1. tetraberyllium boride (P4/nmm, no. 129), Zn-on-Be substitution (11-fold site), 2.5% Zn-doped: HSE06 density of states within about 0.4 eV of the Fermi level 0.074 states/eV per atom